Computed values

Within r2SCAN, averaged at 300 K, thallium antimony sulfide (TlSbS₂) (space group No. 15) is found to have an average hole effective mass of 0.68 mₑ.
Within r2SCAN+rVV10, averaged at 300 K, NaHoS₂ (space group No. 166) is found to have an average hole effective mass of 0.99 mₑ.
Na₃La₃Sn₂Se₈ (space group No. 160) was studied in r2SCAN, averaged at 300 K, where its average hole effective mass equals 0.21 mₑ.
GeSbTe₃ (space group No. 148) was studied in r2SCAN+D4, averaged at 300 K, where its average hole effective mass equals 0.49 mₑ.
rock salt strontium oxide was studied in a calculation of effective masses (r2SCAN on HSE06's structure, without spin-orbit coupling), where its average hole effective mass equals 1.40 mₑ, its electron effective mass for density of states calculations equals 1.20 mₑ, its effective electron mass mn* in the direction of lowest mass equals 0.52 mₑ, its effective electron mass mn* in the direction of largest mass equals 0.52 mₑ, its energy of the next band above the CBM at the same k-point, relative to the CBM equals 4.72 eV and its hole density-of-states effective mass equals 4.87 mₑ. In the lab, it shows an electron mass of 0.77 m_e (polaron, Hall mobility).
Within r2SCAN, averaged at 300 K, potassium aurate (KAuO₂) (space group No. 63) is found to have an average hole effective mass of 2.67 mₑ.
Within r2SCAN, averaged at 300 K, germanium dichloride (GeCl₂) (space group No. 15) is found to have an average hole effective mass of 0.55 mₑ.
manganese(II) bromide (MnBr₂) (space group No. 164) was studied in r2SCAN+U, averaged at 300 K, where its average hole effective mass equals 2.44 mₑ.
LuMg₂SbO₆ (space group No. 146) was studied in a calculation of effective masses (r2SCAN on HSE06's structure, without spin-orbit coupling), where its average hole effective mass equals 4.91 mₑ, its electron effective mass for density of states calculations equals 0.42 mₑ, its effective electron mass mn* in the direction of lowest mass equals 0.41 mₑ, its effective electron mass mn* in the direction of largest mass equals 0.45 mₑ, its energy of the next band above the CBM at the same k-point, relative to the CBM equals 3.31 eV and its hole density-of-states effective mass equals 12.28 mₑ.
Within r2SCAN+U, averaged at 300 K, inverse trirutile Cr₂TeO₆ is found to have an average hole effective mass of 5.21 mₑ.
mercury(II) orthoborate (Hg₃(BO₃)₂) (space group No. 167) was studied in r2SCAN+rVV10, averaged at 300 K, where its average hole effective mass equals 3.34 mₑ.
CsPb2Ta3O10 (space group P4/mmm) was studied in r2SCAN, averaged at 300 K, where its average hole effective mass equals 0.79 mₑ.